- periclase (MgO), P interstitial defect, q = +3, defect density 1×10²⁰ cm⁻³, RTA at 300 K, without phonon-carrier scattering: HSE06 (partly with r²SCAN force constants) + T-matrix and Boltzmann transport (remark: the same calculation in r2SCAN missed its lab check on dopants that give free carriers; the defect's scattering is probably a little low) phonon frequency (below which 50% of the heat is carried) 4.7 THz, phonon mean free path (below which 50% of the heat is carried) 23 nm
- 3C-SiC, Cr-for-Si substitution, neutral defect with 2 unpaired electrons, concentration 1 × 10²⁰ cm⁻³, T = 300 K, RTA: PBEsol (partly with r²SCAN force constants) + T-matrix and Boltzmann transport (remark: the same calculation in r2SCAN missed its lab check; leaves out scattering by the defect's spin or reorientation; may not be converged in the phonon mesh; from a small supercell, whose images affect the defect strongly) phonon frequency (below which 50% of the heat is carried) 3.4 THz, phonon mean free path (below which 50% of the heat is carried) 920 nm
- zinc-blende GaAs [F-43m], Mg on Ga's site, charge -1, no free-carrier scattering, 1e20 defects/cm³, 300 K, relaxation-time approximation: r²SCAN + T-matrix and Boltzmann transport (remark: this method missed its lab check on dopants that give free carriers; the defect's scattering is probably a little low) phonon frequency (below which 50% of the heat is carried) 1.6 THz, phonon mean free path (below which 50% of the heat is carried) 180 nm
- zinc-blende Ge₀.₅Si₀.₅, Se-for-Ge substitution, relaxation time approximation at 300 K, ordered configuration, +1 charge state, spin moment 1 μ_B, defect density 1e20 cm⁻³, carrier scattering excluded: PBEsol (partly with r²SCAN force constants) + T-matrix and Boltzmann transport (remark: the same calculation in r2SCAN missed its lab check on dopants that give free carriers; leaves out scattering by the defect's spin or reorientation; from a small supercell, whose images affect the defect strongly; the real, disordered material conducts heat much less well) phonon frequency (below which 50% of the heat is carried) 1.4 THz, phonon mean free path (below which 50% of the heat is carried) 560 nm
- wurtzite AlN [P6₃mc, #186], P interstitial defect, q = -1, defect density 1×10²⁰ cm⁻³, RTA at 300 K, without phonon-carrier scattering: r²SCAN + T-matrix and Boltzmann transport (remark: this method missed its lab check on dopants that give free carriers; the defect's scattering is probably a little low) phonon frequency (below which 50% of the heat is carried) 6.2 THz, phonon mean free path (below which 50% of the heat is carried) 50 nm
- 3C-GaP, F-for-P substitution, charge state +2, off-center F, free-carrier scattering neglected, defect concentration 1×10²⁰ cm⁻³, 300 K, RTA: r²SCAN + T-matrix and Boltzmann transport (remark: this method missed its lab check on dopants that give free carriers; the defect's scattering is probably a little low) phonon frequency (below which 50% of the heat is carried) 1.2 THz, phonon mean free path (below which 50% of the heat is carried) 490 nm
- GaInZnO₄ [R3m, #160], Y-for-In substitution, ordered structure, neutral defects at 1 × 10²⁰ cm⁻³, 300 K, RTA: PBEsol (partly with r²SCAN force constants) + T-matrix and Boltzmann transport (remark: the same calculation in r2SCAN missed its lab check; the real, disordered material conducts heat much less well) phonon frequency (below which 50% of the heat is carried) 1.7 THz, phonon mean free path (below which 50% of the heat is carried) 170 nm
- α-Al2O3 [R-3c], Cl on O's site, charge +1, no free-carrier scattering, 1e20 defects/cm³, 300 K, relaxation-time approximation: HSE06 (partly with r²SCAN force constants) + T-matrix and Boltzmann transport (remark: the same calculation in r2SCAN missed its lab check on dopants that give free carriers; the defect's scattering is probably a little low) phonon frequency (below which 50% of the heat is carried) 4.4 THz, phonon mean free path (below which 50% of the heat is carried) 61 nm
- bixbyite In₂O₃, Na-for-In substitution, In site symmetry C2, defect charge 0, N_def = 1e20 cm^-3, temperature 300 K, relaxation-time approx.: PBEsol (partly with r²SCAN force constants) + T-matrix and Boltzmann transport (remark: the same calculation in r2SCAN missed its lab check) phonon frequency (below which 50% of the heat is carried) 1.2 THz, phonon mean free path (below which 50% of the heat is carried) 150 nm
- B3 AlAs, C-for-Al substitution, q = +1, defect density 1×10²⁰ cm⁻³, RTA at 300 K, without phonon-carrier scattering: r²SCAN + T-matrix and Boltzmann transport (remark: this method missed its lab check on dopants that give free carriers; the defect's scattering is probably a little low) phonon frequency (below which 50% of the heat is carried) 1.8 THz, phonon mean free path (below which 50% of the heat is carried) 450 nm
- beta-Ga2O3 [C2/m], W on Ga's site, octahedral Ga site, charge +3, no free-carrier scattering, 1e20 defects/cm³, 300 K, relaxation-time approximation: PBEsol (partly with r²SCAN force constants) + T-matrix and Boltzmann transport (remark: the same calculation in r2SCAN missed its lab check on dopants that give free carriers; the defect's scattering is probably a little low; the change in the bonds probably reaches beyond the atoms calculated) phonon frequency (below which 50% of the heat is carried) 2.1 THz, phonon mean free path (below which 50% of the heat is carried) 29 nm
- diamond (C), Ni interstitial defect, 1e20 neutral defects per cm³ at 300 K, in the relaxation time approximation: r²SCAN + T-matrix and Boltzmann transport (remark: this method missed its lab check) phonon frequency (below which 50% of the heat is carried) 12 THz, phonon mean free path (below which 50% of the heat is carried) 98 nm
- zinc-blende InP [F4̄3m, #216], Re-for-In substitution, 1e20 neutral defects per cm³ at 300 K, in the relaxation time approximation: PBEsol (partly with r²SCAN force constants) + T-matrix and Boltzmann transport (remark: the same calculation in r2SCAN missed its lab check; from a small supercell, whose images affect the defect strongly) phonon frequency (below which 50% of the heat is carried) 1.2 THz, phonon mean free path (below which 50% of the heat is carried) 530 nm
- cubic BAs [F-43m], 300 K, relaxation-time approximation: r²SCAN + Boltzmann transport (3- and 4-phonon and isotope scattering) phonon frequency (below which 10% of the heat is carried) 3.1 THz, phonon frequency (below which 50% of the heat is carried) 5.6 THz, phonon frequency (below which 90% of the heat is carried) 7.3 THz
- BN [F-43m], Fe on B's site, neutral, 5 unpaired electrons, 1e20 defects/cm³, 300 K, relaxation-time approximation: r²SCAN + T-matrix and Boltzmann transport (remark: this method missed its lab check; leaves out scattering by the defect's spin or reorientation) phonon frequency (below which 50% of the heat is carried) 10 THz, phonon mean free path (below which 50% of the heat is carried) 100 nm
- rutile SnO₂, Si-for-Sn substitution, 1e20 neutral defects per cm³ at 300 K, in the relaxation time approximation: HSE06 (partly with r²SCAN force constants) + T-matrix and Boltzmann transport (remark: the same calculation in r2SCAN missed its lab check) phonon frequency (below which 50% of the heat is carried) 2.7 THz, phonon mean free path (below which 50% of the heat is carried) 88 nm